Computed values

InPt2Sc3 (P4/mmm) by GGA-PBEsol (remark: doubtful: the k-mesh, or the interpolation on it, may be too coarse) => bulk modulus 92 GPa
Mg2Ni3Pt3 (Pmmm) by HSE06 => density of states within about 0.2 eV of the Fermi level 0.282 states/eV per atom, spin polarisation near the Fermi level -22.48 %, largest spin moment on one atom 0.934 μB
Ga4AgNi (P4/mmm), -3% strain along the [001] axis, no transverse cell relaxation by LDA => density of states within about 0.2 eV of the Fermi level 0.335 states/eV per atom
GaPtV (Cmcm), -4.5% strain along the [010] axis, no transverse cell relaxation by MACE-MPA-0 (machine-learned potential) => energy relative to the unstrained cell 30.29 meV/atom, uniaxial stress, positive in tension -16.18 GPa
TiZr3Sb4 (P-3m1) by r²SCAN+SOC (remark: doubtful: it includes the strain energy of another functional's geometry) => energy of formation -0.7 eV per atom
MnSe (P6_3/mmc), ↑↓↑↓ spin order by GGA-PBEsol => mean distance to the nearest neighbour 2.589 Å
RbAlP (C2/m), +1.6% uniaxial strain along [010] by HSE06 => longest distance from Rb to its first shell of neighbours 4.019 Å, mean transverse strain -0.291 %
Si2SnGe (C2/m) by BLYP (remark: doubtful: a label or description may not fit the structure that was computed) => density of states within about 0.2 eV of the Fermi level 0.525 states/eV per atom
La3Li2Sn2 (Immm), -2.4% biaxial strain in the (001) plane by r²SCAN => longest distance from Sn to its first shell of neighbours 2.701 Å, strain normal to the (001) plane 2.387 %
NiMo3W2 (Pmmm) by optB88-vdW => theoretical band gap 0.0 eV
Bi2Ba5OTe (P4/mmm) by SCAN => mean electron mass 0.22 electron masses
Co3CrLa2P4 (P-4m2) by LDA+SOC => largest spin moment on one atom 2.144 μB, largest orbital moment on one atom, in size 0.025 μB
Cu5Rh (Amm2) by AM05 (remark: doubtful: it includes the strain energy of another functional's geometry) => energy of formation 0.1 eV per atom
Pt3CrS8 (C2/m) by BEEF-vdW => density of states within about 0.4 eV of the Fermi level 0.273 states/eV per atom, spin polarisation near the Fermi level 28.99 %, largest spin moment on one atom 2.687 μB
Hf4ZrS9Se (P3m1) by HSE06+D3 => lattice constant a 3.637 Å, lattice constant c 30.30 Å, density 5.610 g/cm³, mean distance to the nearest neighbour 2.546 Å
Nb2B3 (Cmcm) by PET-MAD-S 1.6 (machine-learned potential) => energy of formation -0.8 eV per atom